- Rh5Zn4Al in P4/mmm: HSE12+SOC DOS within ~0.2 eV of EF 0.280 states/eV per atom
- TiNi6Ga in P4/mmm, [100], [001] shear strain component = +5.4%: r²SCAN+SOC DOS within ~0.2 eV of EF 0.752 states/eV per atom
- WMnFeAl in F-43m: MACE-MPA-0 (machine-learned potential) VRH shear modulus G 86.78 GPa, VRH-averaged elastic modulus E 229.8 GPa, C11 300.2 GPa, C12 176.6 GPa, C44 109.0 GPa, ν (Hill average) 0.324
- LaIn3 in Pm-3m: r2SCAN (remark: doubtful) DOS within ~0.2 eV of EF 0.582 states/eV per atom, avg. Fermi velocity vF 4.807 10⁵ m/s
- CsGeSbBr6 in P312: r2SCAN (remark: doubtful) reciprocal of the direction-averaged inverse hole effective mass 4.510 m_0
- plutonium hexaboride (PuB6) in P4/mmm: r2SCAN net spin moment 0.00 μ_B/atom
- SrHfN2O8 in P-3: PBEsol density 5.136 g cm⁻³, average nearest-neighbor distance 1.534 angstrom, a-axis length 4.636 angstrom, c-axis length 7.334 angstrom, N-site bond length averaged over the 4 nearest neighbours 1.373 angstrom
- sulphuryl chloride (SO2Cl2) in Fdd2, P = 1 GPa: r²SCAN+rVV10 calculated minimum direct band gap 4.699 eV
- Ta3Rh5 in Cmmm, (010) in-plane biaxial strain of +2.4%: r2SCAN a-axis length 7.757 angstrom, b 7.909 angstrom, c-axis length 4.059 angstrom, density 14.10 g cm⁻³, average nearest-neighbor distance 2.704 angstrom, minimum first-shell coordination distance d_min of Ta 2.660 angstrom
- In4ZnS3 in P2/c: r2SCAN DOS within ~0.4 eV of EF 0.261 states/eV per atom
- Sc2Se2Te in Immm, (001) in-plane biaxial strain of -0.5%: mBJ reciprocal of the direction-averaged inverse hole effective mass 0.282 m_0
- silver aluminum diselenide (AgAlSe2) in Ibam: PBEsol (remark: doubtful) reciprocal of the direction-averaged inverse hole effective mass 0.856 m_0
- Sr2GaNbO6 in I4/m: HSE06 formation energy per atom -2.84 eV per atom
- Co2PtNi2Al5 in P4mm: SevenNet-l3i5 (machine-learned potential) volume per atom 12.5 Å^3/atom
- MgHgGe2P4 in I-4, +2.4% strain applied along the [001] axis: PBEsol strong-absorption edge at α = 10 × 10⁴ cm⁻¹ 1.753 eV, R at 589 nm 45.45 %, refractive index at 589 nm 4.353, extinction coefficient at 589 nm 1.806, refractive index at 193 nm 1.443, extinction coefficient at 193 nm 2.444
- Tb6FeBi2 in P-62m: PET-OMat-S (machine-learned potential) volume per atom 28.2 Å^3/atom